DFT results

DFT (PBEsol) predicts that potassium lead zirconium telluride (K2PbZrTe4) (P2/m) has an isotropic shear modulus μ (Hill approximation) of 17.33 GPa, a Young's modulus (Voigt–Reuss–Hill average) of 43.38 GPa, a Poisson's ratio νH in the Hill approximation of 0.252, a longitudinal wave speed cL in a polycrystal of 3.112 km/s and a polycrystalline shear wave velocity of 1.793 km/s.
PET-MAD-S 1.6 (machine-learned potential) predicts that AuCuAl2O4 (P-6m2) has an isotropic shear modulus μ (Hill approximation) of 83.36 GPa, a Young's modulus (Voigt–Reuss–Hill average) of 216.0 GPa, a stiffness matrix element C11 of 303.9 GPa, a stiffness matrix element C12 of 87.72 GPa, a stiffness matrix element C13 of 82.93 GPa and a stiffness matrix element C33 of 507.6 GPa.
DFT (PBEsol) predicts that Na2GeSeTe (P21/m) has an isotropic shear modulus μ (Hill approximation) of 8.29 GPa, a Young's modulus (Voigt–Reuss–Hill average) of 21.87 GPa, a Poisson's ratio νH in the Hill approximation of 0.318, a longitudinal wave speed cL in a polycrystal of 2.878 km/s and a polycrystalline shear wave velocity of 1.487 km/s.
PET-OMAD-S (machine-learned potential) predicts that ordered Cd0.75Hg0.25Pt (I4/mmm) has an isotropic shear modulus μ (Hill approximation) of 48.24 GPa, a Young's modulus (Voigt–Reuss–Hill average) of 131.6 GPa, a stiffness matrix element C11 of 207.0 GPa, a stiffness matrix element C12 of 124.4 GPa, a stiffness matrix element C13 of 145.4 GPa and a stiffness matrix element C33 of 211.2 GPa.
PET-MAD-S 1.6+D3(BJ) (machine-learned potential) predicts that Hg2AtBr3 (Cm) has an isotropic shear modulus μ (Hill approximation) of 4.93 GPa, a Young's modulus (Voigt–Reuss–Hill average) of 12.75 GPa, a maximum phonon frequency at Γ (simulation cell) of 231.6 cm⁻¹, a ΔE_mix vs. Cmc21 HgAt2 and Cmc21 HgBr2 of 11.70 meV atom⁻¹ and a Poisson's ratio νH in the Hill approximation of 0.292.
MACE-MPA-0 (machine-learned potential) predicts that CdPbTeO6 (P312) has an isotropic shear modulus μ (Hill approximation) of 39.04 GPa, a Young's modulus (Voigt–Reuss–Hill average) of 103.8 GPa, a stiffness matrix element C11 of 204.9 GPa, a stiffness matrix element C12 of 116.0 GPa, a stiffness matrix element C13 of 55.51 GPa and a stiffness matrix element C33 of 115.5 GPa.
PET-OMat-S (machine-learned potential) predicts that InGa3N2As2 (R3m) has an isotropic shear modulus μ (Hill approximation) of 29.21 GPa, a Young's modulus (Voigt–Reuss–Hill average) of 77.56 GPa, a stiffness matrix element C11 of 102.3 GPa, a stiffness matrix element C12 of 49.18 GPa, a stiffness matrix element C13 of 56.64 GPa and a stiffness matrix element C33 of 165.5 GPa.
PET-MAD-S 1.6 (machine-learned potential) predicts that the Sr-Mg-Pd-Zn compound SrMgPd2Zn (I-4m2) has an isotropic shear modulus μ (Hill approximation) of 23.33 GPa, a Young's modulus (Voigt–Reuss–Hill average) of 62.54 GPa, a stiffness matrix element C11 of 85.41 GPa, a stiffness matrix element C12 of 44.20 GPa, a stiffness matrix element C13 of 57.96 GPa and a stiffness matrix element C33 of 108.0 GPa.